Computed values

According to PET-OMAD-S (machine-learned potential), ordered Sc<sub>0.5</sub>Al<sub>0.5</sub>N (R3m) has a G<sub>H</sub> of 63.72 GPa, a Hill-averaged Young's modulus of 169.1 GPa, a C<sub>11</sub> of 271.6 GPa, a C<sub>12</sub> of 107.7 GPa, a C<sub>13</sub> of 97.01 GPa and a C<sub>33</sub> of 324.3 GPa.
According to LDA, MoSi<sub>3</sub>C<sub>4</sub> (P3m1) has an enthalpy of formation of 0.02 eV/atom.
At the PW91 level, YTi<sub>3</sub>N<sub>4</sub> (yttrium titanium nitride) (Pm-3m) shows an electronic density of states near the Fermi level (within about 0.4 eV) of 0.410 states/eV per atom.
At the PET-OMAD-S+D3(BJ) (machine-learned potential) level, wurtzite ZnTe (P63mc) (+2.4% uniaxial strain along [0001]) shows a strain energy of 4.209 meV per atom and a σ (uniaxial, tension positive) of 2.080 GPa.
According to SevenNet-0 (machine-learned potential), HfZrCO (P4/mmm) has an average volume per atom of 12.3 A^3/atom.
At the PBEsol level, rock-salt zirconium monocarbide (Fm-3m) (pressurized to 16 GPa) shows a ν (Hill average) of 0.233, a polycrystalline P-wave velocity of 8.835 km s⁻¹, a speed of sound (shear waves, polycrystal) of 5.214 km s⁻¹ and a Debye temperature from elastic constants of 751.2 K. Measurements on ZrC (Fm-3m) at ambient pressure find a Poisson's ratio of 0.2 (single crystal, 298 K), a longitudinal speed of sound of 8.24 km/s (298 K) and a Debye temperature of 700 K (from elastic constants, per gram-atom basis, average or preferred value).
According to GW (G0W0@PBE), wurtzite aluminium nitride (P6<sub>3</sub>mc) (pressurized to 4.5 GPa) has a theoretical energy gap of 5.86 eV. Experiment gives AlN (wurtzite, P63mc) at ambient pressure a band gap of 6.2 eV (298 K).
At the SCAN level, Sb<sub>2</sub>AlNAs<sub>2</sub> (I-4m2) shows an electronic density of states near the Fermi level (within about 0.2 eV) of 0.360 states/eV per atom.
At the PBEsol level, T2-MgAl<sub>2</sub>C<sub>2</sub> (-0.8% (11-20) biaxial strain) shows a ν (Hill average) of 0.221, a polycrystalline P-wave velocity of 9.591 km s⁻¹, a speed of sound (shear waves, polycrystal) of 5.738 km s⁻¹ and a Debye temperature from elastic constants of 843.9 K.
According to PBEsol, CdZn<sub>2</sub>SSe<sub>2</sub> (I-4m2) has an enthalpy of formation of -0.65 eV/atom.
According to PBEsol, Heusler MgNi<sub>2</sub>Sn has an electronic density of states near the Fermi level (within about 0.2 eV) of 0.495 states/eV per atom, an average band velocity magnitude at E<sub>F</sub> of 6.521 10⁵ m/s, a G<sub>H</sub> of 53.80 GPa, a Hill-averaged Young's modulus of 141.8 GPa, a C<sub>11</sub> of 163.6 GPa and a C<sub>12</sub> of 113.0 GPa.
According to WC, NaBi intermetallic (P4/mmm) (remark: doubtful: the k-mesh, or the interpolation on it, may be too coarse) has an electronic density of states near the Fermi level (within about 0.2 eV) of 0.385 states/eV per atom.
At the LDA level, BN (F-43m) shows an effective mass of electrons of 0.38 mₑ.
At the r²SCAN level, B2 cobalt monoaluminide (pressurized to 15 GPa) shows a total EPC strength λ of 0.052 and an electron mean free path at 300 K of 99.24 nm.
At the r²SCAN level, B2 MgTl (Pm-3m) shows an electronic density of states near the Fermi level (within about 0.2 eV) of 0.342 states/eV per atom and an average band velocity magnitude at E<sub>F</sub> of 14.52 10⁵ m/s.
At the PET-MAD-S 1.6 (machine-learned potential) level, K<sub>2</sub>PtBr<sub>4</sub> (potassium tetrabromoplatinate) (P4/mmm) (+1% (001) biaxial strain) shows a strain energy of 0.733 meV per atom and an avg. in-plane stress (+ = tension) of 0.318 GPa.
According to PET-OMat-S (machine-learned potential), GaAl<sub>2</sub>P<sub>3</sub> (gallium aluminum phosphide) (I-4m2) has an orientation-averaged phonon thermal conductivity at 300 K of 40.74 W/mK, a phonon thermal conductivity perpendicular to the c-axis at 300 K of 46.12 W/mK and a mean phonon thermal conductivity κ<sub>ph</sub> at 300 K, excluding phonon-isotope scattering of 41.62 W/mK.
At the PBE level, smithsonite (zinc(II) carbonate) shows a theoretical energy gap of 3.60 eV.
At the PET-OMAD-S (machine-learned potential) level, Rb4IBr3 (Pm-3m) shows a speed of sound (shear waves, polycrystal) of 1.365 km s⁻¹ and a Debye temperature from elastic constants of 130.0 K.
According to PET-OMAD-S (machine-learned potential), K4HF3 (Pm-3m) has an average volume per atom of 19.2 A^3/atom.
At the PBEsol level, TiW<sub>2</sub>CN<sub>2</sub> (P-6m2) (remark: without LO-TO splitting) shows a highest phonon wavenumber at q = 0 (without LO–TO splitting) of 720 cm^-1.
According to PET-OMAD-S (machine-learned potential), YPd<sub>2</sub>Si<sub>2</sub> (yttrium palladium silicide) (I4/mmm) has a bulk modulus of 134 GPa.
At the PBEsol level, half-Heusler LuPdSb shows a G<sub>H</sub> of 49.95 GPa, a Hill-averaged Young's modulus of 129.2 GPa, a C<sub>11</sub> of 160.7 GPa, a C<sub>12</sub> of 75.63 GPa and a C<sub>44</sub> of 55.60 GPa.
At the PBEsol level, ordered Sc<sub>0.5</sub>In<sub>0.5</sub>N (P3m1) (remark: doubtful) shows a static k value of 13.9.